Simulation summary

## fluorite-type CoSi2 (Fm-3m), Pt migration by the vacancy mechanism, path: the lowest for long-range travel, on Co's site, paired with a vacancy of Co
PBEsol results
remark: not checked against measurements
migration barrier: 2.84 eV